Calculations on MoSn2O4 (P4_2/m) with PET-MAD, harmonic, on a structure that the potential relaxed and DFT didn't yield a lowest Γ-point optical phonon frequency from a machine-learned potential (negative if imaginary) of 59 1/cm, a highest Γ-point phonon frequency without LO-TO splitting (machine-learning potential) of 678 1/cm, a lowest vibrational wavenumber among modes that double the unit cell (machine-learned force field, negative when imaginary) of 16 1/cm, a wavenumber of the largest imaginary mode from a machine-learned force field (written as negative, 0 if absent) of 0 1/cm, a maximum phonon frequency (machine-learning potential) of 678 1/cm and a ⟨ωph⟩ (ML potential) of 305 1/cm. With PET-MAD, harmonic, on a structure that the potential relaxed and DFT didn't, we obtain for In2PtSe5 (I-4m2) a lowest Γ-point optical phonon frequency from a machine-learned potential (negative if imaginary) of 21 1/cm, a highest Γ-point phonon frequency without LO-TO splitting (machine-learning potential) of 237 1/cm, a lowest vibrational wavenumber among modes that double the unit cell (machine-learned force field, negative when imaginary) of 12 1/cm, a wavenumber of the largest imaginary mode from a machine-learned force field (written as negative, 0 if absent) of 0 1/cm, a maximum phonon frequency (machine-learning potential) of 241 1/cm and a ⟨ωph⟩ (ML potential) of 139 1/cm.